Simulation summary

amorphous InGaZnO4 with a low mass density of 4.75 g cm⁻³, In atom (bonded to 5 O at 2.09 to 2.21 Å), no defects, quench #3; HSE06 on r²SCAN geometries (remark: such values missed their lab check, which had only other elements; a learned potential made the glass); C_Q (e²qQ/h) of ¹¹⁵In: 181 MHz